First-principles data

Crystal  Case  Functional  Remark  Result
a-GaZnO (Ga:Zn = 1:5)  Zn atom (bonded to 4 O at 1.94 to 2.02 Å) (the higher in coupling of 2 such), quenched, defect-free, sample ID 6  HSE06 on r²SCAN geometries  such values missed their lab check; a learned potential made the glass  zinc-67 quadrupolar coupling C_Q 13.9 MHz
amorphous In-Zn oxide (In:Zn = 1:5)  Zn atom (bonded to 4 O; 3.08 Å from the defect) at interstitial H (charge -1; as a hydroxyl; nearest metals Zn at 2.4 Å, Zn at 2.6 Å, Zn at 2.7 Å, Zn at 2.9 Å and Zn at 3.0 Å)  r²SCAN  such values missed their lab check; a learned potential made the glass; it may ionize in a larger cell; metals trap two of the electrons, and in HSE06 such forms are almost never as stable as charge +1  zinc-67 quadrupolar coupling C_Q -26.5 MHz; electric-field-gradient (EFG) asymmetry η 0.67
amorphous Ga-Zn oxide (Ga:Zn = 1:1)  Zn atom (bonded to 5 O at 1.86 to 2.35 Å), defect-free, quenched sample 8  HSE06 on r²SCAN geometries  such values missed their lab check; a learned potential made the glass  zinc-67 quadrupolar coupling C_Q -33.4 MHz
In-Ga-Zn oxide (amorphous, 1:1:4 metal atomic ratio)  Zn atom (bonded to 4 O; 2.96 Å from the defect) at an O vacancy (charge 0; the missing O was bonded to 3 Zn; nearest metals Zn at 1.6 Å, Zn at 1.7 Å, Zn at 2.1 Å, Zn at 3.0 Å and Zn at 3.0 Å)  r²SCAN  such values missed their lab check; a learned potential made the glass  zinc-67 quadrupolar coupling C_Q 13.9 MHz; electric-field-gradient (EFG) asymmetry η 0.58